| Crystal | System | Theory | Remark | Result |
|---|---|---|---|---|
| dried a-SiO₂ slab with a free OH coverage of 1.4 nm⁻² and strained Si exposed at the surface | C atom (bonded to 3 H and C; one of 4 alike) of intact adsorbed Hf(NEtMe)4, surface concentration Γ = 0.69 nm⁻² | PBEsol ΔSCF on r²SCAN+rVV10 geometries | not checked against measurements; one small patch, and a learned potential made the glass; the surface is metastable, as it has a lower form; at best metastable, as a reacted form is lower | core-level C 1s binding-energy shift (relative to C bonded to 3 H and C in gaseous Hf(NEtMe)4) 0.09 eV |
| silicon (100) surface in the 2×1 reconstruction with one chlorine atom bonded to each dimer atom | C atom (bonded to H and 2 N) of intact adsorbed imidazole, surface concentration Γ = 0.85 nm⁻² | HSE06 ΔSCF on r²SCAN+rVV10 geometries | not checked against measurements; a bond of the surface opens; less sure, as electrons probably drifted into a level that the hole pulls down | core-level C 1s binding-energy shift (relative to C bonded to H and 2 N in gaseous imidazole) 0.90 eV |
| bare (111)-oriented rhodium surface | C atom (in C2H6Si; bonded to 3 H and Si; one of 2 alike) of reacted SiMe3Cl (split into C2H6Si (on Rh), CH3 (on Rh) and Cl (on Rh)), surface concentration Γ = 1.01 nm⁻² | r²SCAN ΔSCF on r²SCAN+rVV10 geometries | not checked against measurements; other products may be lower | core-level C 1s binding-energy shift (relative to C bonded to 3 H and Si in gaseous SiMe3Cl, after adding the adsorbate-free surface's work function) -1.49 eV; initial-state part of the C 1s shift (relative to C bonded to 3 H and Si in gaseous SiMe3Cl, after adding the adsorbate-free surface's work function) 0.78 eV; final-state (screening) part of the C 1s shift (relative to C bonded to 3 H and Si in gaseous SiMe3Cl, after adding the adsorbate-free surface's work function) -2.27 eV |
| bare (111)-oriented copper surface | C atom (bonded to H and 2 C; one of 3 alike) of intact adsorbed benzaldehyde, surface concentration Γ = 1.14 nm⁻² | RPBE ΔSCF on r²SCAN+rVV10 geometries | not checked against measurements | core-level C 1s binding-energy shift (relative to C bonded to H and 2 C in gaseous benzaldehyde, 1.39 and 1.39 Å from its heavy neighbours, after adding the adsorbate-free surface's work function) -1.79 eV |